When γ-TeO2 in P212121 is calculated with PBE, the distance from oxygen to the furthest atom in its first coordination sphere is 2.103 Å.
We ran PBEsol on monoclinic CaV₂O₆ in No. 12 (+0.5% strain applied along the [001] axis) and found that its distance from oxygen to the furthest atom in its first coordination sphere is 1.995 Å.
We ran PBEsol on monoclinic PbPdCo₂O₄ in No. 10 (+1.5% strain applied along the [010] axis) and found that its distance from oxygen to the furthest atom in its first coordination sphere is 2.171 Å and its mean lateral strain ε_lat is -0.379 %.
When orthorhombic Nb₃VO₈ in No. 65 is calculated with r²SCAN (remark: not the ground state), the distance from oxygen to the furthest atom in its first coordination sphere is 2.094 Å.
We ran PBE on orthorhombic BaSrZr₂O₆ in No. 38 (-1.5% (010) biaxial strain) and found that its distance from oxygen to the furthest atom in its first coordination sphere is 2.114 Å and its out-of-plane strain ε_⊥ for the (010) orientation is 1.030 %.
We ran PBEsol on orthorhombic LiCuVO₄ in No. 74 (-3% (010) biaxial strain) and found that its distance from oxygen to the furthest atom in its first coordination sphere is 2.061 Å.
We ran PBEsol on monoclinic CoZnO₂ in No. 8 (-0.75% (001) biaxial strain) and found that its distance from oxygen to the furthest atom in its first coordination sphere is 1.982 Å and its out-of-plane strain ε_⊥ for the (001) orientation is 0.701 %.
We ran PBEsol on orthorhombic BaPbZr₂O₆ in No. 38 (-2% (100) biaxial strain) and found that its distance from oxygen to the furthest atom in its first coordination sphere is 2.375 Å and its out-of-plane strain ε_⊥ for the (100) orientation is 1.202 %.
When monoclinic ScAlO₃ in No. 8 (-1.2% strain applied along the [001] axis) is calculated with PBEsol, the distance from oxygen to the furthest atom in its first coordination sphere is 2.143 Å and the mean lateral strain ε_lat is 0.374 %.
We ran r²SCAN on Sc2InAl3Mg3O12 in Cm (+0.5% biaxial strain in the (001) plane) and found that its distance from oxygen to the furthest atom in its first coordination sphere is 2.190 Å and its out-of-plane strain ε_⊥ for the (001) orientation is -0.435 %.
When monoclinic CdZn₅O₆ in No. 8 (+1.6% strain applied along the [001] axis) is calculated with PBEsol, the distance from oxygen to the furthest atom in its first coordination sphere is 2.176 Å and the mean lateral strain ε_lat is -0.639 %.
We ran r²SCAN on monoclinic BaBiO₃ in No. 12 (-2.4% (010) biaxial strain) and found that its distance from oxygen to the furthest atom in its first coordination sphere is 2.291 Å and its out-of-plane strain ε_⊥ for the (010) orientation is 1.986 %.
We ran r²SCAN on MgTiO3 in C2/m (+1% biaxial strain in the (001) plane) and found that its distance from oxygen to the furthest atom in its first coordination sphere is 2.319 Å and its out-of-plane strain ε_⊥ for the (001) orientation is -0.794 %.
We ran PBEsol on baddeleyite-type HfO₂ (P = 6 GPa) and found that its distance from oxygen to the furthest atom in its first coordination sphere is 2.186 Å and its ΔV/V_0 is -3.342 %.
We ran PBE on orthorhombic SnSiO₄ in No. 31 (-1% (001) biaxial strain) and found that its distance from oxygen to the furthest atom in its first coordination sphere is 2.102 Å and its out-of-plane strain ε_⊥ for the (001) orientation is 1.076 %.
When Na3LiNb4O12 in C2 (-1.5% biaxial strain in the (001) plane) is calculated with r²SCAN, the distance from oxygen to the furthest atom in its first coordination sphere is 2.282 Å and the out-of-plane strain ε_⊥ for the (001) orientation is 0.487 %.
We ran r²SCAN on TiGeSiO6 in P2 (-1.2% uniaxial strain along [001]) and found that its distance from oxygen to the furthest atom in its first coordination sphere is 1.804 Å and its mean lateral strain ε_lat is 0.441 %.
We ran PBE on orthorhombic Sr₂PtO₂S₂ in No. 44 (P = 9 GPa) and found that its distance from oxygen to the furthest atom in its first coordination sphere is 2.035 Å and its ΔV/V_0 is -8.622 %.
We ran PBE on monoclinic KHAs₂O₆ in No. 14 (+2.4% (100) biaxial strain) and found that its distance from oxygen to the furthest atom in its first coordination sphere is 1.947 Å and its out-of-plane strain ε_⊥ for the (100) orientation is -2.171 %.
We ran PBEsol on monoclinic InGaScAlO₆ in No. 8 (+1.2% (001) biaxial strain) and found that its distance from oxygen to the furthest atom in its first coordination sphere is 2.088 Å and its out-of-plane strain ε_⊥ for the (001) orientation is -0.758 %.
When orthorhombic Pb₄Zr₂Sb₂O₁₃ in No. 44 is calculated with r²SCAN, the distance from oxygen to the furthest atom in its first coordination sphere is 2.330 Å.
We ran r²SCAN on Sc4O3S3 in P2/m (at 4 GPa) and found that its distance from oxygen to the furthest atom in its first coordination sphere is 2.292 Å and its ΔV/V_0 is -3.789 %.
We ran PBEsol on monoclinic NbWTi₂O₈ in No. 10 (-1% (010) biaxial strain) and found that its distance from oxygen to the furthest atom in its first coordination sphere is 2.030 Å and its out-of-plane strain ε_⊥ for the (010) orientation is 0.915 %.
When Nb3WO8 in C2/m (+0.75% uniaxial strain along [010]) is calculated with PBEsol, the distance from oxygen to the furthest atom in its first coordination sphere is 2.077 Å and the mean lateral strain ε_lat is -0.216 %.